First-principles data

Calculations on zirconium(III) nitride [P-62m] with r²SCAN yield an enthalpy of formation of -1.68 eV per atom. As measured, ZrN (Fm-3m) has a formation enthalpy of -87 kcal/mol (298 K).
Calculations on HBr3 [P2_1/m] with PET-MAD-S 1.6+D3(BJ) (machine-learned potential) yield an enthalpy of formation of -0.30 eV per atom.
With r²SCAN, we obtain for Rh3Co [P6_3/mmc] (remark: doubtful: it includes the strain energy of another functional's geometry) an enthalpy of formation of 0.01 eV per atom.
Calculations on Ti2FePtNi4Pd4 [P1] with PET-OMat-S (machine-learned potential) yield an enthalpy of formation of -0.38 eV per atom.